Hf-Pt compound HfPt₅ (#216) by DFT-PBE → DOS within ~0.2 eV of EF 0.556 states/eV per atom
CuInO2 (R-3m), on the lattice of CuRhO2 by vdW-DF-cx → electron effective mass 0.51 m0
rock-salt AgCl (Fm-3m), -1.5% biaxial strain in the (110) plane by DFT-PBEsol → theoretical energy band gap 0.65 eV; vs measured: unstrained AgCl (Fm-3m): band gap = 3.3 eV (approximate)
scandium gallium aluminum nitride (Sc₃GaAl₂N₆) (#8) by DFT-PBE → electron effective mass 1.12 m0